Computed values

BiHf2InO8 (P2, no. 3) | r2SCAN | r2SCAN high-frequency relative permittivity: 4.89
ordered BeTe0.5Se0.5 (I-42d, no. 122) | r2SCAN | r2SCAN high-frequency relative permittivity: 6.32
ordered ZnTe0.25S0.75 (I-42m, no. 121) | r2SCAN | r2SCAN high-frequency relative permittivity: 6.09